Crystal, Space group, System, Functional, Remark, Result
Ru3BaO9, "P21/m, no. 11", -, r2SCAN, -, cell volume per atom 13 Å3/atom
olivine-type Mg2SiS4, -, -, r2SCAN, -, wavenumber ν̃ of the most intense IR line 251 1/cm; intensity of the strongest IR band 487 km/mol; total intensity of the IR-active modes 3386 km/mol; highest polar LO phonon frequency 594 1/cm
TiSc2O5, "Cmc21, no. 36", -, r2SCAN, -, formation energy -3.7 eV per atom
chalcopyrite ZnSiP2, "I-42d, no. 122", -, r2SCAN, -, Fröhlich coupling constant α_h 0.17; electron polaron coupling constant α 0.17
Ir2ZnAl, P4/mmm, -, PBEsol+SOC, -, ω_p 6.2 eV; RMS Fermi speed 0.87 ×10⁶ m/s; ω_log 15 meV; ħω̄_2 20 meV; Eliashberg function moment 2∫ω α²F(ω) dω 58 meV²; λ-weighted median phonon energy 14 meV
VLaSrO4, "I4mm, no. 107", -, HSE06, -, high-frequency dielectric constant 4.46; refractive index n 2.11; birefringence Δn 0.025; R (below E_g) 0.128; optical polarizability 12.1 Å³ per formula unit
K3HSe2O8, "C2/c, no. 15", valence-band holes, HSE06+SOC, -, thermopower at 900 K for a doping level of 1e+18 cm⁻³ 820 μV/K; thermopower at 900 K for a doping level of 1e+19 cm⁻³ 621 μV/K; thermopower at 900 K for a doping level of 1e+20 cm⁻³ 423 μV/K; thermopower at 900 K for a doping level of 1e+21 cm⁻³ 227 μV/K
Ru2SbAs3, "Pm, no. 6", -, r2SCAN, -, high-frequency dielectric constant 20.9; lattice contribution to the permittivity ε_latt 13.1; refractive index n 4.57; birefringence Δn 0.815; R (below E_g) 0.411; optical polarizability 22.5 Å³ per formula unit
GaLi3SiO5, "Pna21, no. 33", at 600 K, r2SCAN, -, "κ_ph 5.3 W/m·K; isotopically pure lattice thermal conductivity 5.3 W/m·K; lattice contribution to the thermal conductivity with 100 nm grains 4.0 W/m·K; lattice thermal diffusivity 1.4 mm²/s; isochoric heat capacity per unit volume 3.64 MJ/(m³ K); anharmonic linewidth/frequency (heat-capacity-weighted, %) 3.0"
PdNiF6, "R-3, no. 148", -, r2SCAN+U, -, √⟨u²⟩ per Cartesian component for Ni at 298 K 0.078 Å; √⟨u²⟩ per Cartesian component for Pd at 298 K 0.069 Å; √⟨u²⟩ per Cartesian component for F at 298 K 0.101 Å
GaIr2BaAs, "I4mm, no. 107", -, r2SCAN, -, energy below which phonons contribute half of the electrical resistivity at 77 K 9.1 meV
MoMgCa2O6, "P21/c, no. 14", -, r2SCAN, -, minimum molybdenum–oxygen bond distance d_min 1.91 Å; minimum magnesium–oxygen bond distance d_min 2.06 Å; minimum calcium–oxygen bond distance d_min 2.32 Å
MnNa2Cl4, "Pbam, no. 55", -, r2SCAN+U, -, Na phonon band center 141 1/cm; Mn phonon band center 145 1/cm; Cl phonon band center 154 1/cm
PdRb3F5, "P4/mbm, no. 127", valence-band holes, r2SCAN+SOC, "The holes are so heavy that they may hop rather than move in bands, which the calculation assumes", thermopower at 300 K for a doping level of 1e+18 cm⁻³ 810 μV/K; thermopower at 300 K for a doping level of 1e+19 cm⁻³ 611 μV/K; thermopower at 300 K for a doping level of 1e+20 cm⁻³ 412 μV/K; thermopower at 300 K for a doping level of 1e+21 cm⁻³ 208 μV/K
FeSeS, "Pmn21, no. 31", -, r2SCAN, without LO-TO splitting, highest optical phonon frequency at Γ 405 1/cm
ordered Y2Te0.5Se2.5, "C2/m, no. 12", at 300 K, r2SCAN+rVV10, -, frequency ω at which the normalized cumulative κ_L reaches 50% 46 1/cm; frequency ω at which the normalized cumulative κ_L reaches 90% 126 1/cm
Ga5CuTe8, "P-42m, no. 111", at 300 K, r2SCAN+rVV10, -, median free path ℓ of the phonons that carry heat 74 nm; median phonon group velocity (heat-carrying modes) 1.7 km/s; median lifetime of heat-carrying phonons 41 ps
VIn2MgF6, "Fm-3m, no. 225", -, r2SCAN+U, -, specific heat c_v at 298 K 0.535 kJ/(kg K)
Sn2MnBa3O9, "P-3m1, no. 164", -, r2SCAN+U and HSE06, -, high-frequency dielectric constant 5.07; lattice contribution to the permittivity ε_latt 17.1; refractive index n 2.25; birefringence Δn 0.019; R (below E_g) 0.148; optical polarizability 27.5 Å³ per formula unit
Sn(NH2)2F2, C2/m, electrons, HSE06+SOC, -, thermopower at 900 K for a doping level of 1e+18 cm⁻³ -528 μV/K; thermopower at 900 K for a doping level of 1e+19 cm⁻³ -332 μV/K; thermopower at 900 K for a doping level of 1e+20 cm⁻³ -151 μV/K
Ag2SiTe3, "Cmc21, no. 36", -, r2SCAN+rVV10 and r2SCAN, -, electron polaron coupling constant α 0.145; stabilisation energy of the electron polaron 3.2 meV; electron-polaron mass m_pol 0.13 m₀; Fröhlich α (holes) 0.278; E_bind of the hole polaron 6.2 meV; m_pol (holes) 0.53 m₀
SnLa2O5, "Pnma, no. 62", -, r2SCAN, without LO-TO splitting, highest optical phonon frequency at Γ 700 1/cm
SnYF7, "P21, no. 4", -, HSE06, -, high-frequency dielectric constant 2.09; refractive index n 1.45; birefringence Δn 0.010; R (below E_g) 0.033; optical polarizability 8.55 Å³ per formula unit
K2NiF4-type Ca2SiO4, I4/mmm, electrons, HSE06+SOC, -, thermopower at 900 K for a doping level of 1e+18 cm⁻³ -572 μV/K; thermopower at 900 K for a doping level of 1e+19 cm⁻³ -375 μV/K; thermopower at 900 K for a doping level of 1e+20 cm⁻³ -187 μV/K